- TaCuAl2 (P4/mmm): r2SCAN density of states within about 0.4 eV of the Fermi energy 0.246 states/eV per atom